Compound	Case	Functional	Remark	Mean anion displacement relative to the cations [angstrom]	Effective charge of an anion over its travel [e]
Ba-substituted polar orthorhombic Hf0.5Zr0.5O2 with Ba on 3.12% of cation sites and 1.56% of the O sites vacant to compensate it	0% biaxially strained (111) film, disorder represented by a single Zr16Hf15BaO63 SQS, concerted polarization flip along the tetragonal pathway	r2SCAN+rVV10	-	0.522	-1.97
wz-AlN with Zr and compensating vacancies on 6.25% and 2.08% of the cation lattice sites, respectively	(0001)-oriented film at 0% epitaxial strain, biaxial, one Al44Zr3N48 special quasirandom structure, uniform switching through the hexagonal layered (h-BN-type) phase	r2SCAN+rVV10	-	1.118	-2.99
La- and W-codoped o-ZrO2 (Pca2₁), La at 12.5% and W at 6.25% of the cation sublattice	zero stress, single Zr26La4W2O64 SQS, homogeneous polarization switching via the tetragonal phase	r2SCAN+rVV10	the tetragonal structure is distorted	0.448	-1.95
polar orthorhombic Hf0.75Zr0.25O2 with Si substituting for 3.12% of the cations	fully relaxed, one Hf23Zr8SiO64 SQS, uniform shift-across (SA) switching path through Pbcm, O passing through the cation planes	r2SCAN+rVV10	-	0.742	-2.04
Al- and W-codoped o-Hf0.5Zr0.5O2 (Pca2₁), Al at 6.25% and W at 3.12% of the cation sublattice	fully relaxed, one Zr15Hf14Al2WO64 SQS, uniform shift-across (SA) switching path through Pbcm, O passing through the cation planes	r2SCAN+rVV10	-	0.790	-2.03
ZrO2:(Al,Cl) in the polar Pca2₁ phase, 3.12% cation-site Al and 1.56% anion-site Cl	σ = 0, one Zr31AlO63Cl SQS supercell, coherent polarization reversal with polar/spacer layer exchange	r2SCAN+rVV10	-	0.509	-1.95
polar orthorhombic (Pca21) Hf0.5Zr0.5O2 with uncompensated vacancies on 1.56% of the O sites	(111) film at 0% biaxial strain, one quasi-random Hf16Zr16O63 cell, uniform polarization reversal with oxygen crossing the cation planes, through Pbcm	r2SCAN+rVV10	-	0.692	-2.03
zinc- and titanium-codoped wurtzite AlN, with 8.33% and 8.33% of cation sites occupied, respectively	(0001)-oriented film at -3% epitaxial strain, biaxial, one Al40Zn4Ti4N48 special quasirandom structure, uniform switching through the hexagonal layered (h-BN-type) phase	r2SCAN+rVV10	-	1.281	-2.90
Sc- and V-codoped o-HfO2 (Pca2₁), Sc at 6.25% and V at 6.25% of the cation sublattice	fully relaxed, one Hf28Sc2V2O64 SQS, uniform shift-across (SA) switching path through Pbcm, O passing through the cation planes	r2SCAN+rVV10	-	0.777	-2.07
Mg-substituted polar orthorhombic ZrO2 with Mg on 6.25% of cation sites and 3.12% of the O sites vacant to compensate it	0% biaxially strained (001) film, disorder represented by a single Zr30Mg2O62 SQS, concerted polarization flip along the tetragonal pathway	r2SCAN+rVV10	the polar phase is strongly distorted	0.454	-1.98
Hf0.5Zr0.5O2:(Sc,Cl) in the polar Pca2₁ phase, 6.25% cation-site Sc and 3.12% anion-site Cl	zero stress, single Hf15Zr15Sc2O62Cl2 SQS, homogeneous polarization switching via the tetragonal phase	r2SCAN+rVV10	the tetragonal structure is distorted	0.589	-1.87
Y- and Mo-codoped o-ZrO2 (Pca2₁), Y at 6.25% and Mo at 3.12% of the cation sublattice	σ = 0, one Zr29Y2MoO64 SQS supercell, coherent polarization reversal with polar/spacer layer exchange	r2SCAN+rVV10	-	0.569	-1.98
magnesium- and tin-codoped wurtzite GaN, with 25% and 25% of cation sites occupied, respectively	no applied stress, one quasirandom Ga24Mg12Sn12N48 supercell, single-domain homogeneous reversal by way of the h-BN-type structure	r2SCAN+rVV10	-	1.278	-2.98
polar orthorhombic (Pca21) HfO2 with Si on 3.12% of the cation sites and Sn on 3.12% of the cation sites	stress-free, one quasi-random Hf30SiSnO64 cell, uniform polarization reversal with oxygen crossing the cation planes, through Pbcm	r2SCAN+rVV10	-	0.748	-2.05
Y- and V-codoped o-Hf0.5Zr0.5O2 (Pca2₁), Y at 9.38% and V at 9.38% of the cation sublattice	fully relaxed, one Hf13Zr13Y3V3O64 SQS, uniform shift-across (SA) switching path through Pbcm, O passing through the cation planes	r2SCAN+rVV10	the polar phase is strongly distorted	0.865	-2.02
zinc- and hafnium-codoped wurtzite AlN, with 8.33% and 8.33% of cation sites occupied, respectively	(0001)-oriented film at -1% epitaxial strain, biaxial, one Al40Zn4Hf4N48 special quasirandom structure, uniform switching through the hexagonal layered (h-BN-type) phase	r2SCAN+rVV10	-	1.188	-2.95
polar orthorhombic (Pca21) Hf0.5Zr0.5O2 with Ca on 3.12% of the cation sites and Ta on 6.25% of the cation sites	stress-free, one quasi-random Zr15Hf14Ta2CaO64 cell, uniform polarization reversal with the polar and spacer layers swapping roles	r2SCAN+rVV10	-	0.575	-1.96
zinc- and hafnium-codoped wurtzite AlN, with 16.7% and 16.7% of cation sites occupied, respectively	(0001)-oriented film at +1% epitaxial strain, biaxial, one Al32Zn8Hf8N48 special quasirandom structure, uniform switching through the hexagonal layered (h-BN-type) phase	r2SCAN+rVV10	-	1.089	-3.00
polar orthorhombic (Pca21) ZrO2 with Lu on 6.25% of the cation sites and compensating vacancies on 1.56% of the O sites	(111) film at +2% biaxial strain, one quasi-random Zr30Lu2O63 cell, uniform polarization reversal through the tetragonal structure	r2SCAN+rVV10	the tetragonal structure is distorted	0.482	-1.96
polar orthorhombic (Pca21) HfO2 with Y on 9.38% of the cation sites and V on 9.38% of the cation sites	stress-free, one quasi-random Hf26Y3V3O64 cell, uniform polarization reversal through the tetragonal structure	r2SCAN+rVV10	-	0.437	-1.94
polar orthorhombic (Pca21) ZrO2 with C on 1.56% of the anion sites and compensating vacancies on 1.56% of the O sites	stress-free, Zr32CO62 cell, uniform polarization reversal with oxygen crossing the cation planes, through Pbcm	r2SCAN+rVV10	-	0.763	-2.09
Sc-substituted polar orthorhombic HfO2 with Sc on 6.25% of cation sites and 1.56% of the O sites vacant to compensate it	(001)-oriented film at -2% epitaxial strain, biaxial, one Hf30Sc2O63 special quasirandom structure, uniform switching in which polar layers become spacers and vice versa	r2SCAN+rVV10	-	0.566	-2.02
polar orthorhombic (Pca21) Hf0.75Zr0.25O2 with Si on 6.25% of the cation sites	stress-free, one quasi-random Hf23Zr7Si2O64 cell, uniform polarization reversal through the tetragonal structure	r2SCAN+rVV10	the tetragonal structure is distorted	0.449	-1.93
calcium- and silicon-codoped wurtzite AlN, with 16.7% and 16.7% of cation sites occupied, respectively	(0001)-oriented film at -2% epitaxial strain, biaxial, one Al32Ca8Si8N48 special quasirandom structure, uniform switching through the hexagonal layered (h-BN-type) phase	r2SCAN+rVV10	-	1.256	-2.94